Calculated properties

CaGa₂Se₂Te₂ in Cccm; PBEsol; mh* (harmonic average over directions) 0.501 mₑ
lithium calcium silver chloride LiCa₂AgCl₆ in R3, pressure: 2 GPa; LDA (remark: doubtful); mh* (harmonic average over directions) 3.091 mₑ